Simulation summary

With r2SCAN+rVV10, we obtain for the etch step (*Si)2(*SiF)SiF + HF(g) → (*Si)2SiF2 + *SiHF (HF breaking the Si-Si dimer bond; doped with As; As in place of a subsurface Si, two bonds from the site) on F-terminated Si(100)-(2×1) (one F per dimer atom) (A_cell = 1.18 nm²) (remark: a state is metallic, and so sensitive to the k-mesh) a change in the cell's outward dipole (at the transition state, from the surface before the step) of 0.18 e Å, a Hirshfeld charge of the reacting F atom (at the transition state) of -0.05 e and a Hirshfeld charge of the reacting H atom (at the transition state) of 0.12 e.